Computed values

| Compound | Symmetry | Theory | Result |
|---|---|---|---|
| BaHo2S4 | Pnma | r2SCAN+rVV10 | distance to the next valence band 0.01 eV |
| orthorhombic PrCrO3 | Pnma | r2SCAN+U | electrons per atom (filled shells, Pr 5d) 1.2; band centre from the valence band top (filled shells, Pr 5d) -3.63 eV; electrons per atom (filled shells, Cr 3d) 4.1; band centre from the valence band top (filled shells, Cr 3d) -2.32 eV; electrons per atom (filled shells, O 2p) 5.0; band centre from the valence band top (filled shells, O 2p) -3.21 eV |
| BaAg2F4 | I41/a | r2SCAN meta-GGA | electrons per atom (filled shells, Ag 4d) 9.9; band centre from the valence band top (filled shells, Ag 4d) -1.60 eV; electrons per atom (filled shells, Ba 5p) 5.9; band centre from the valence band top (filled shells, Ba 5p) -10.47 eV; electrons per atom (filled shells, F 2p) 5.8; band centre from the valence band top (filled shells, F 2p) -3.57 eV |
| monoclinic ScCoAs | P21/m | r2SCAN meta-GGA | nearest neighbours (Co–As) 2.36 Å; nearest neighbours (Sc–As) 2.68 Å |